HISS predicts that oxygen vacancy near the SiO2/Si(111) interface (d = 2.5 Å from interface 2 into a-SiO2, local coordination 2 × Si) (remark: one site in one model; a metastable level in HSE06; a lower state of another sort isn't counted; the same calculation in HSE06 missed its lab check) has an ε(+2/+1) − E_VBM, Si of 0.95 eV.

r2SCAN meta-GGA gives oxygen vacancy near the Si4O5N2/Si(001) interface (d = 4.3 Å from interface 1 into a-Si4O5N2, local coordination 2 × Si) (remark: one site in one model; one charge is only metastable; the same calculation in HSE06 missed its lab check) an ε(+2/+1) − E_VBM, Si of -0.47 eV, an ε(+2/0) − E_VBM, Si of -1.45 eV and an ε(+1/0) − E_VBM, Si of -2.43 eV.

r2SCAN meta-GGA predicts that an N vacancy near the interface of Si3N4 on Si(111) (3.6 Å into the amorphous Si3N4 from interface 2, at a site bonded to 3 Si) (remark: one site in one model; one charge is only metastable; the glass itself may hold the carrier; includes a wider rearrangement of the stack; its rebonding leaves an atom further out short of a bond; not converged with the cell's size; the same calculation in HSE06 missed its lab check) has an ε(+3/+1) − E_VBM, Si of -0.51 eV and an ε(+1/-1) − E_VBM, Si of 0.87 eV.

HSE06 hybrid DFT predicts that interstitial H near the interfaces of the HfO2/SiO2/Si(001) structure (depth 0.7 Å in Si at interface 1 (top (001) Si face against SiO2), bonded to 2 Si in charge state +1 and to 1 Si in charge state -1) (remark: one site in one model; this method missed its lab check) has an ε(+1/-1) − E_VBM, Si of 0.92 eV, a distance of the (+1/-1) trap level below E_C of Si of 0.21 eV, a thermodynamic charge-state transition energy (+1/-1) measured from the valence band top of amorphous SiO2 of 4.87 eV, an E_CBM(a-SiO2) − ε(+1/-1) of 2.60 eV, a thermodynamic charge-state transition energy (+1/-1) measured from the valence band top of amorphous HfO2 of 4.12 eV and an E_CBM(a-HfO2) − ε(+1/-1) of 1.44 eV.

HISS predicts that Si dangling bond with two Si and one O back bonds near the interface of Si(001) with a Hf0.5Zr0.5O2/SiO2 stack (depth 0.5 Å in the Si, lower (001) face against SiO2, interface 4) (remark: one site in one model; the same calculation in HSE06 failed its lab check) has an ε(+1/0) − E_VBM, Si of 0.36 eV.

HISS predicts that a Si dangling bond (backed by two Si and one O) with P in place of the Si near the interface of HfO2 on Si(001) (depth 0.6 Å in the Si, lower (001) face against HfO2, interface 2) (remark: one site in one model; one charge is only metastable; the same calculation in HSE06 missed its lab check) has an ε(+1/0) − E_VBM, Si of -0.27 eV.